First-principles data

| formula | symmetry | case | theory | ω_p,intra [eV] |
|---|---|---|---|---|
| tetragonal Y₂MgZn₂ | I4/mmm | wavelength: 250, thickness: 10 | r2SCAN, from the optical spectrum | 3.54 |
| TaNbS4 | P-6m2 | wavelength: 633, thickness: 10 | r2SCAN, from the optical spectrum | 3.32 |
| rhombohedral Hg₃SbO₂F₆ | R3̄m | - | r2SCAN+rVV10, from the optical spectrum | 2.95 |
| K3Cu3S4 | P-6m2 | wavelength: 633, thickness: 10 | r2SCAN, from the optical spectrum | 2.47 |
| hexagonal PtTe | P6₃/mmc | - | r2SCAN+rVV10, from the optical spectrum | 7.10 |
| InSn4 | Cmmm | wavelength: 532, thickness: 10 | PBEsol, from the optical spectrum | 9.14 |
| rhombohedral K₂MoGe₂ | R3̄ | wavelength: 555, thickness: 200 | r2SCAN, from the optical spectrum | 2.14 |
| MgPdSn | P-62m | - | r2SCAN, from the optical spectrum | 5.05 |